Calculated properties

CaReN3 [C2/c]; DFT (r2SCAN); volume: 15.5 Å³/atom